Simulation summary

According to ωB97M-V/SMD//B3LYP-D4, the second intermediate in the aqueous cleavage of the Si-Ge bond of SiH(GeH3)2-GeH3 (a cluster model of SiGe) by water (3 further explicit waters, in pure water, associative path; at this point: with the bond broken and a new group on the center) has an IAO charge on the central Si atom of 0.73 e, an intrinsic atomic orbital (IAO) charge of the departing germanium of -0.34 e and a Wiberg bond order of the new Si–O bond of 0.73.
According to ωB97M-V/SMD//B3LYP-D4, the fourth transition state in the aqueous cleavage of the Si-Si bond of SiH2(OH)-SiF3 (a cluster model of silicon) by water (3 further explicit waters, in pure water, associative path; at this point: 2 H transfers) has an IAO charge on the central Si atom of 1.37 e and an intrinsic atomic orbital (IAO) charge of the departing silicon of 1.28 e.
At the ωB97M-V/SMD//B3LYP-D4 level, the third transition state in the aqueous cleavage of the Si-Si bond of Si(SiH3)(OH)F-SiH3 (a cluster model of silicon) by HF2⁻ (3 further explicit waters, etchant at 1 mol/L, associative path; at this point: 2 H transfers) shows an IAO charge on the central Si atom of 1.65 e and an intrinsic atomic orbital (IAO) charge of the departing silicon of -0.15 e.
According to ωB97M-V/SMD//B3LYP-D4, the INT2 structure on the aqueous-phase pathway for Si–Ge scission of SiH(GeH3)(OH)-GeH3 (a molecular model of SiGe) by the OH⁻ anion (3 further explicit waters, etchant at 1 mol/L, associative path; at this point: with the bond broken and a new group on the center) has an IAO charge on the central Si atom of 1.25 e and an intrinsic atomic orbital (IAO) charge of the departing germanium of -0.37 e.